Simulation summary

| formula | symmetry | system | theory | result |
|---|---|---|---|---|
| ZrTeSe4 | C2/m, monoclinic | ε_biax = -1.5% in the (100) plane | LDA | reciprocal of the direction-averaged inverse hole effective mass 0.096 m0; E_strained − E_unstrained 4.285 meV per atom; mean biaxial stress (tension positive) -1.843 GPa |
| Al2Se3 | I4_1md, tetragonal | - | TASK | reciprocal of the direction-averaged inverse hole effective mass 0.711 m0 |
| Sb2S2Se | R-3m, rhombohedral | - | rev-vdW-DF2 | reciprocal of the direction-averaged inverse hole effective mass 0.356 m0; G_Hill 23.45 GPa; VRH Young's modulus 58.05 GPa; second-order elastic constant C11 91.03 GPa; second-order elastic constant C12 28.40 GPa |
| ZnHfSe3 | R-3 | at 6 GPa | mBJ | reciprocal of the direction-averaged inverse hole effective mass 0.465 m0 |